Computed values

## La6Al7 (R-3m), (10-11) surface, 9.9 Å film
DFT (PBEsol) results
work function: 2.96 eV

## (010)-oriented TiNi₂CuAl₂ surface (Amm2), thickness t = 6.3 Å
r2SCAN+rVV10 results
work function: 4.63 eV

## La3Ag2Zn (P4/mmm), (110) surface, 5.3 Å film
WC results
work function: 1.95 eV

## La₆In₂Sb, (10-10) slab, around 8 Å in thickness, indices relative to the ordered structure's axes, outermost In exchanged for Al
HSE06 hybrid DFT results
work function: 3.05 eV

## (0001)-oriented V₄Mo surface (R-3m), thickness t = 13.0 Å
DFT-LDA results
work function: 4.06 eV

## (11-20)-oriented HfAuIn surface (P-6m2), thickness t = 9.3 Å
BEEF-vdW results
work function: 4.55 eV

## (11-20)-oriented TaNbC surface (P3m1), thickness t = 6.2 Å
DFT (PBEsol) results
work function: 3.55 eV

## (110)-oriented ScTa₄Fe₅ surface (P4/mmm), thickness t = 8.6 Å
HISS results
remark: doubtful
work function: 4.43 eV

## Ni5Si (Pmmn), (001) surface, 9.8 Å film
DFT (PBEsol) results
work function: 4.69 eV

## (001)-oriented ScFe₄Si₂ surface (P4₂/mnm), thickness t = 5.6 Å
HISS results
remark: doubtful
work function: 4.44 eV

## Sr₄Sb₂N, (100) slab, with a thickness of about 10 Å, orientation given in the ordered crystal's own axes
HSE06 hybrid DFT results
work function: 3.79 eV

## (0001)-oriented RhPt₃Sb₈ surface (R-3), thickness t = 7.4 Å
DFT (PBEsol) results
work function: 4.52 eV

## LaPt, (110) slab, around 13 Å in thickness
BLYP results
work function: 2.52 eV

## Mg2Y2Cu (Ibam), (010) surface, 13.5 Å film
r2SCAN+D3(BJ)+SOC results
work function: 2.91 eV

## (11-20)-oriented CaPtAs surface (P-6m2), thickness t = 6.3 Å
DFT (PBEsol) results
work function: 3.68 eV

## Nb₂W, (001) slab, around 10 Å in thickness
vdW-DF results
work function: 3.13 eV

## SrScAs (I4/mmm), (100) surface, 8.7 Å film
r2SCAN+SOC results
work function: 3.08 eV

## (001)-oriented MnSi₂ surface (I4/mmm), thickness t = 14.6 Å
HSE06 hybrid DFT results
remark: doubtful
work function: 4.57 eV

## CaMgY2 (P4/mmm), (110) surface, 10.6 Å film
r2SCAN meta-GGA results
work function: 3.06 eV

## WSnS4 (C2/m), sheet, 1 layer
r2SCAN+D3(BJ) results
work function: 6.03 eV

## (11-20)-oriented MgSc₂Pd₄Sn surface (R-3m), thickness t = 6.8 Å
HSE06 hybrid DFT results
work function: 4.09 eV

## TiSnSe₂Te₂ (P2/m), nanosheet, 2-layer stack
r2SCAN-L results
work function: 5.36 eV

## Mg₈La, (110) slab, film thickness ~14 Å, {100}-oriented with respect to the parent cubic axes, Ca in place of the outermost Mg
HSE03+SOC results
work function: 3.13 eV

## (10-10)-oriented Zr₂Ni₄ZnAl surface (P-3m1), thickness t = 3.5 Å
HISS results
work function: 3.55 eV